Computed values

* low-density amorphous InGaZnO4 (5.53 g/cm³), In atom (bonded to 6 O; 3.59 Å from the defect) at an O vacancy holding one H (charge +1; as H on metal; the missing O was bonded to 2 In and 1 Zn; nearest metals In at 2.1 Å, In at 2.1 Å, Zn at 2.7 Å, Zn at 3.6 Å and Zn at 3.6 Å): HSE06 on r2SCAN geometries (remark: such values missed their lab check, which had only other elements; a learned potential made the glass) quadrupole coupling C_Q of ¹¹⁵In -170 MHz